First-principles data

[r2SCAN] GaCu4Te5(11-20) surface (space group R3m, No. 160), 4.2 Å thick film: specific surface energy = 0.29 J/m^2